magnesite (magnesium carbonate) was studied in optB88-vdW, where its calculated bandgap equals 5.1 eV.